DFT results

compound, case, functional, remark, result
Janus monolayer Pb2STe of SnS type with Pb–S in the top sublayer and Pb–Te in the bottom sublayer, structural relaxation initialized in a polar state, r²SCAN+rVV10, not checked against measurements; another form is lower than the polar one, lattice constant along the armchair axis 4.596 Å; lattice constant along the zigzag axis 4.402 Å; thickness between its outer atomic planes 2.97 Å; polar displacement of the metals along the armchair axis 0.282 Å; in-plane 2D polarization 181 pC/m; electrostatic potential step (vacuum above minus below) 0.235 V
"an SnS-type monolayer of SnSiSeTe (Si and Se above, Sn and Te below)", relaxed from a polar start, r²SCAN+rVV10, not checked against measurements; another form is lower than the polar one, lattice constant along the armchair axis 5.071 Å; lattice constant along the zigzag axis 3.936 Å; thickness between its outer atomic planes 2.78 Å; polar displacement of the metals along the armchair axis 0.675 Å; electrostatic potential step (vacuum above minus below) -0.761 V